Within SOGGA, ScFeSb [P63mc] (spins alternating (11-20) planes) is found to have a density of states within about 0.4 eV of the Fermi level of 0.967 states/eV per atom, a largest spin moment on one atom of 1.620 μB and an energy relative to the ferromagnetic start of -13.38 meV per Fe atom.
AuZn<sub>5</sub> [P2<sub>1</sub>/m] (biaxially strained by -1.5% in the (010) plane) was studied in r2SCAN, where its density of states within about 0.4 eV of the Fermi level equals 0.245 states/eV per atom, its energy relative to the unstrained cell equals 3.594 meV/atom and its mean in-plane stress, positive in tension equals -1.895 GPa.
Hf<sub>2</sub>AlO<sub>5</sub> [Cmcm] (at the lattice parameters of Ti<sub>2</sub>AlO<sub>5</sub>) was studied in HSE06, where its density of states within about 0.4 eV of the Fermi level equals 0.088 states/eV per atom.
Mn2Mo [P63/mmc] was studied in LDA (remark: doubtful: the average over energy may be far from the value at the Fermi level itself, and can even change the other way), where its density of states within about 0.4 eV of the Fermi level equals 1.249 states/eV per atom.